DFT results

When a Ga atom (bonded to 3 C, and to As of the surface) of intact adsorbed GaEt3 on bare GaAs(110) (coverage 0.74 per nm²) is calculated with PBEsol ΔSCF on r²SCAN+rVV10 geometries (remark: not checked against measurements; at best metastable, as a reacted form is lower), the Ga 2p3/2 core-level binding-energy shift relative to Ga bonded to 3 C in gaseous GaEt3 is -1.91 eV. We ran HSE06 ΔSCF on r²SCAN+rVV10 geometries on a surface Ga atom (bonded to 3 N, and to O of the adsorbate; 0.1 Å above the adsorbate-free surface's top heavy atom) beside reacted H2O (split into OH (on Ga) and H (on N)) on bare, unpassivated (10-10) GaN (surface coverage 1.01 nm⁻²) (remark: its lab check passed, but had no case like this; other products may be lower) and found that its Ga 2p3/2 relative binding energy (substrate line set to zero) is 0.19 eV. When a Ga atom (in C2H6GaO3; bonded to O and C, and to 2 O of the surface) of the adsorbed product of the step O-GaMe2* + O3 → O-GaMe(OOOMe)* (earlier: GaMe3 binds at O-H and loses Me as CH4) on hydroxylated (010) face of beta-Ga2O3 bearing 5.8 terminal and 5.8 bridging OH groups per square nanometer (surface coverage 0.73 nm⁻²) is calculated with r²SCAN ΔSCF on r²SCAN+rVV10 geometries (remark: its lab check passed, but had no case like this; the product may have lower forms), the Ga 2p3/2 relative binding energy (substrate line set to zero) is 0.48 eV, the Ga 2p3/2 XPS shift due to initial-state effects, measured from the substrate's own peak is 0.49 eV and the final-state contribution to the Ga 2p3/2 core-level shift relative to the substrate peak is -0.01 eV.